{"compound": "Ga2RuV5", "space_group": "P-4m2", "system": "iron-on-vanadium substitution (site 1 of 2), substituted fraction x = 1/20", "method": "DFT (LDA)", "remark": "doubtful: it includes the strain energy of another functional's geometry", "ΔE_sub [eV]": -0.1}
{"compound": "LaPd3Sn", "space_group": "Imma", "method": "DFT-PBEsol", "V/N [Å³/atom]": 20}
{"compound": "La4Pt", "space_group": "I4/m", "system": "neutral lanthanum self-interstitial, supercell of 25 atoms", "method": "DFT-r2SCAN", "max. displacement of host atoms [Å]": 2.412}
{"compound": "In2Al2AsSb3", "space_group": "P3m1", "method": "DFT-PBEsol", "bulk elastic modulus [GPa]": 51}
{"compound": "Mg4SrZn", "space_group": "Pmma", "system": "neutral antisite strontium on the magnesium sublattice (next to 8 Mg, 2 Sr and 2 Zn), 24-atom cell, μi = μi(pure element)", "method": "rev-vdW-DF2", "remark": "doubtful: it includes the strain energy of another functional's geometry", "ΔEf [eV]": 0.6}
{"compound": "Cu4GaTe5", "space_group": "R3m", "system": "(11-20) face, film thickness 8.3 Å", "method": "optB88-vdW", "D(E) averaged from about 0.2 eV below to about 0.2 eV above EF [states/eV per atom]": 0.523}
{"compound": "Ga3In4SeTe6", "space_group": "P-1", "system": "neutral tellurium vacancy (next to 2 Ga and 4 In), 28-atom cell, μi = μi(pure element)", "method": "r2SCAN+SOC", "remark": "doubtful: it includes the strain energy of another functional's geometry", "ΔEf [eV]": 0.9}
{"compound": "Pt2SSe7V2", "space_group": "Pm", "method": "HSE06+D3(BJ)", "maximum spin magnetic moment on a single atom [μB]": 1.324}
{"compound": "AlIn2La6", "space_group": "P-62m", "system": "(10-10) face, film thickness 7.3 Å", "method": "DFT (LDA)", "vacuum work function [eV]": 3.2}
{"compound": "NiPtSi2Ti2", "space_group": "R3m", "system": "niobium-on-titanium substitution (10-fold site), substituted fraction x = 1/8", "method": "DFT-r2SCAN", "unit cell dimension a [Å]": 4.042, "c lattice constant [Å]": 19.91, "⟨d⟩ from the doped site to its 10 NNs [Å]": 2.698, "atomic volume change ΔΩ/Ω0 [%]": 0.624}
{"compound": "Ba4Pd3Cu", "space_group": "Pmm2", "system": "Li substituting for Pd (site 1 of 3), 1 in 12", "method": "DFT-r2SCAN", "D(E) averaged from about 0.4 eV below to about 0.4 eV above EF [states/eV per atom]": 0.507}
{"compound": "Ni4RuSi10", "space_group": "R-3m", "method": "OFR2", "formation enthalpy [eV/atom]": -0.4}
{"compound": "CaTl3", "space_group": "Pm-3m", "system": "neutral Tl-on-Ca antisite, 32-atom cell, Ca-rich", "method": "DFT-PBEsol", "ΔEf [eV]": 1.8}
{"compound": "UO2Cl", "system": "sheet", "method": "DFT-PBEsol", "maximum spin magnetic moment on a single atom [μB]": 0.837}
{"compound": "NbIrNi4", "space_group": "F-43m", "system": "neutral Ir vacancy, 24-atom cell", "method": "AM05", "D(E) averaged from about 0.4 eV below to about 0.4 eV above EF [states/eV per atom]": 1.103}
{"compound": "CaSr5Zn4", "space_group": "P4/mmm", "system": "(110) face, film thickness 10.9 Å", "method": "r2SCAN+D3(BJ)-ATM", "vacuum work function [eV]": 2.7}